{"compound": "amorphous InGaZnO4 of low density (5.53 g/cm³)", "system": "In atom (bonded to 5 O; 3.90 Å from the defect) at interstitial H (charge -1; as H on metal; nearest metals Ga at 1.5 Å, Ga at 2.7 Å, Ga at 2.8 Å, Ga at 3.2 Å and Zn at 3.3 Å)", "method": "r²SCAN", "remark": "not checked against measurements; a learned potential made the glass; usually not the lowest form at this charge; includes a lasting rearrangement of the glass; without the cell's charged background, about 0.2 eV higher per unit of positive charge; with the core hole its sign may differ", "In 1s XPS binding energy shift (initial-state approximation) referenced to the mean of all In sites in the defect-free film [eV]": 0.23, "defect-induced initial-state shift in the In 1s binding energy of the same atom [eV]": -0.56}
{"compound": "extra Rb atom in porous organosilicate dielectric (SiCOH) with 2 CH3 : 3 Si", "system": "charge +1, mean over cells", "method": "HSE06 on r²SCAN geometries", "remark": "not checked against measurements; the glass is a bond-switching model", "barrier for 10 Å migration out of its deepest site [eV]": 0.51}
{"compound": "pristine anatase TiO2(001)", "system": "etch step *TiBr3 + HBr(g) → *TiBr3-Br + H (on 1 O), where Br is shared with Ti (HBr splitting its H-Br bond; once the site has reacted with 3 HBr), 1.28 nm² cell", "method": "ωB97M-V//r²SCAN+rVV10", "remark": "not checked against measurements; other bonds change too; the product isn't quite the equation's; the surface is metastable, as it has a lower form", "energy of the product relative to the separated reactants [eV]": -0.83}
{"compound": "monoclinic zirconium oxide", "space_group": "P21/c", "system": "carbon–magnesium defect pair (C_O–Mg_Zr), in its lowest form at each charge", "method": "DD-r²SCAN", "remark": "not checked against measurements", "V_rel (q = 0) [Å3]": 2.7}
{"compound": "loss of one O atom from adsorbed OCFO to the Ir(100) surface, leaving CFO* and O*", "method": "harmonic transition-state theory on optB88-vdW//rev-vdW-DF2", "remark": "the same calculation in rev-vdW-DF2 missed its lab check on barriers", "log₁₀ of the forward rate constant kf (s⁻¹) at 200 °C": 5.1, "log₁₀ of the forward rate constant kf (s⁻¹) at 300 °C": 6.3, "log₁₀ of the forward rate constant kf (s⁻¹) at 400 °C": 7.2, "log10 of the reverse reaction rate per site in s⁻¹ at unit coverages and 300 °C": 6.2}
{"compound": "a 4-atom Ag cluster on monolayer MoSe2", "system": "lowest form found, unreacted with the surface", "method": "GGA-PBEsol", "remark": "the same calculation in r2SCAN+rVV10 missed its lab check", "island binding energy per atom with respect to well-separated adatoms (> 0 if bound) [eV]": 0.87, "E/atom above the bulk metal [eV]": 1.40, "mean adsorption energy per atom relative to free atoms (positive = exothermic) [eV]": 1.69, "dissociation energy into adsorbed 2-atom and 2-atom clusters [eV]": 1.32}
{"compound": "fluorinated bixbyite Y2O3(111), with 3.1 bridging F per nm², after adsorbing 1.0 HF per nm²", "system": "1.94 nm² cell", "method": "rev-vdW-DF2//r²SCAN+rVV10", "shift of the vacuum level from the unmodified surface, relative to the potential deep in the slab [eV]": -0.29}
{"compound": "4H-SiC", "space_group": "P63mc", "system": "B on C's site next to Cl on C's site, 4H polytype, charge +2, on the C site with 4 Si at 1.88 to 1.90 Å and the C site with 4 Si at 1.89 Å, atom: Cl with 4 Si at 2.25 to 2.33 Å, part of the defect", "method": "r²SCAN", "Cl Bader charge q (ground state) [e]": -0.94}
{"compound": "RhSi (rhodium monosilicide)", "space_group": "Pnma", "system": "sulfur hopping between interstitial positions, on the way S takes a site of Si and pushes that atom out", "method": "r²SCAN", "remark": "not checked against measurements", "3D migration energy barrier Em without zero-point correction [eV]": 1.50, "activation barrier for 3D migration including zero-point vibrational energy [eV]": 1.46}
{"compound": "trimethylsilylated amorphous SiO2 (2.1 OSiMe3 nm⁻², 2.1 OH nm⁻²)", "system": "band of the symmetric Si-O stretch of OH bonded to Si (mixed with the bend of OH bonded to Si; one mode per cell), 1.5 nm² cell", "method": "rev-vdW-DF2", "remark": "one small patch, and a learned potential made the glass", "avg. bond length (stretching bonds) [Å]": 1.628}
{"compound": "amorphous gallium zinc oxide with an atomic Ga:Zn ratio of 5:1", "system": "Ga atom (bonded to 5 O; 3.95 Å from the defect) at interstitial H (charge +1; as a hydroxyl; nearest metals Ga at 2.4 Å, Ga at 2.4 Å, Ga at 2.6 Å, Zn at 2.7 Å and Zn at 3.1 Å)", "method": "r²SCAN", "remark": "not checked against measurements; a learned potential made the glass; without the cell's charged background, about 0.2 eV higher per unit of positive charge; with the core hole its sign may differ", "Ga 1s XPS binding energy shift (initial-state approximation) referenced to the mean of all Ga sites in the defect-free film [eV]": 0.06, "defect-induced initial-state shift in the Ga 1s binding energy of the same atom [eV]": 0.25}
{"compound": "clean, distorted cubic TaN(100) surface", "system": "surface Ta atom (bonded to H and 5 N; 0.5 Å below the adsorbate-free surface's top heavy atom) beside adsorbed atomic H, coverage 0.65 per nm²", "method": "PBEsol ΔSCF on r²SCAN+rVV10 geometries", "remark": "its lab check passed, but had no case like this; the thin slab distorts; the surface is metastable, as it has a lower form; the slab is probably too thin, so it may be 0.4 eV off; its calibration, in a metal, may not carry over", "Ta 4f7/2 binding energy (referenced to the Fermi level, calibrated to one measured line) [eV]": 23.49}
{"compound": "pristine monoclinic HfO2(-111)", "system": "Cl atom (in Cl3Ti; bonded to Ti) of the adsorbed product of the step TiCl3* → TiCl2* + Cl* (earlier: TiCl4 dissociates at its bond to Cl), coverage 0.76 per nm²", "method": "r²SCAN ΔSCF on r²SCAN+rVV10 geometries", "remark": "its lab check passed, but had no case like this; the product may have lower forms", "Cl 2p3/2 binding energy (referenced to the vacuum level of the adsorbate-free surface, calibrated to one measured line) [eV]": 203.99}
{"compound": "amorphous mixed oxide of indium, gallium and zinc in the atomic proportions 1:2:1", "system": "Ga atom (bonded to 4 O; 3.46 Å from the defect) at interstitial H (charge -1; as H on metal; nearest metals Zn at 1.6 Å, Zn at 1.8 Å, Zn at 2.9 Å, In at 3.3 Å and Ga at 3.5 Å)", "method": "HSE06 on r²SCAN geometries", "remark": "such values missed their lab check; a learned potential made the glass; usually not the lowest form at this charge; includes a lasting rearrangement of the glass", "⁷¹Ga quadrupole coupling constant (C_Q) [MHz]": 15.5}
{"compound": "amorphous Al2O3 with 7.2 F atoms/nm²", "system": "surface Al atom (bonded to F and 4 O, and to F of the adsorbate; 1.9 Å below the adsorbate-free surface's top heavy atom) beside intact adsorbed hexafluorobutadiene, coverage 0.90 per nm²", "method": "r²SCAN ΔSCF on r²SCAN+rVV10 geometries", "remark": "its lab check passed, but had no case like this; one small patch, and a learned potential made the glass; the surface is metastable, as it has a lower form; its calibration, in a metal, may not carry over", "Al 2p3/2 binding energy (referenced to the vacuum level of the adsorbate-free surface, calibrated to one measured line) [eV]": 82.06}
{"compound": "HfZrO4 (hafnium zirconate)", "space_group": "Pc", "system": "fluorine–titanium defect pair (F_O–Ti_Hf), polar orthorhombic phase, Hf and Zr in alternate (001) planes, charge 0, spin 1/2, on the O site with 2 Hf and 1 Zr at a mean 2.11 Å, about C1 symmetry, nucleus: Ti with 6 O at 2.02 to 2.43 Å and 1 F at 2.15 Å, part of the defect and with the most spin", "method": "r²SCAN on HSE06 geometries", "remark": "transition-metal guests' couplings missed their lab check; the orbital term is left out, and may be large; in a test radical the isotropic part was over 25% off the all-electron value", "A_dip(⁴⁷Ti) (A∥ = A_iso + 2A_dip) [MHz]": 16.4}